| crystal | space group | case | theory | remark | surface formation energy [J m-2] |
|---|---|---|---|---|---|
| Hf$_4$N$_3$ (1 0 0) | I4/mmm | 6.8 Å film | PET-OMat-S (machine-learned potential) | - | 1.62 |
| MoAl2 | Cmmm | (010) surface, 12.1 Å film | r²SCAN | doubtful: it includes the strain energy of another functional's geometry | 2.02 |
| MoN | P63/mmc | (10-10) surface, 12.4 Å film | PBE | - | 1.95 |
| antifluorite Be$_2$B (1 1 1) | Fm$\bar{3}$m | 10.6 Å film | RPBE | doubtful: it includes the strain energy of another functional's geometry | 2.16 |
| AuCu$_2$ (11$\bar{2}$0) | P$\bar{3}$m1 | 4.1 Å film | PET-OMat-S (machine-learned potential) | - | 1.25 |
| orthorhombic NiGe (1 0 0) | Pnma | 5.3 Å film | PBEsol | - | 1.90 |
| PbSnS$_2$ (10$\bar{1}$0) | R$\bar{3}$m | 7.3 Å film | MACE-MPA-0 (machine-learned potential) | - | 0.23 |
| HgSe | P3221 | (10-10) surface, 12.4 Å film | PBE | - | 0.15 |
| anhydrite II (CaSO$_4$) | - | (1 0 0) slab, 3.5 Å film | PBEsol | - | 0.36 |
| fluorite-type NiSi$_2$ (1 1 0) | - | 15.2 Å film | r²SCAN | - | 1.21 |
| alpha-Ga$_2$O$_3$ (0001) | R$\bar{3}$c | 9.0 Å film | LDA | doubtful: it includes the strain energy of another functional's geometry | 1.60 |
| HfCd (1 1 0) | P4/nmm | 8.6 Å film | PBEsol | - | 1.58 |